DFT results

## Ga4Rh5Ta (P4/mmm), Cd at the Ga position (CdGa) (site 2 of 2), 1-in-16 replacement
DFT-r2SCAN results
density of electronic states g(E) within roughly 0.4 eV on either side of the Fermi level: 0.343 states/eV per atom

## LaCo4B4 (P42/n), Lu substituting for La, 1 in 4
DFT-HSE06 results
density of electronic states g(E) within roughly 0.4 eV on either side of the Fermi level: 0.270 states/eV per atom

## V6WMo (Amm2), neutral Mo vacancy, 32-atom cell
r2SCAN+SOC results
density of electronic states g(E) within roughly 0.4 eV on either side of the Fermi level: 1.285 states/eV per atom

## AlGa4PSb4 (R3m), Cd at the Ga position (CdGa) (site 3 of 4), 1-in-12 replacement
DFT-r2SCAN results
density of electronic states g(E) within roughly 0.4 eV on either side of the Fermi level: 0.142 states/eV per atom